| compound | symmetry | theory | volume per atom [A^3/atom] |
|---|---|---|---|
| Pb2CdSnS4 | Pmm2 | PET-MAD-S 1.6 (machine-learned potential) | 24.6 |